PET-MAD-S 1.6 (machine-learned potential) run on In3NAsSb (space group P3m1), +0.8% biaxial strain in the (0001) plane finished: energy relative to the unstrained structure = 0.941 meV atom⁻¹, average in-plane stress (tensile positive) = 0.753 GPa
SevenNet-0 (machine-learned potential) run on BaMnSb₂ (space group No. 139), uniaxial [110] strain of +0.75% finished: energy relative to the unstrained structure = 0.231 meV atom⁻¹, σ_uniaxial (tensile > 0) = 0.307 GPa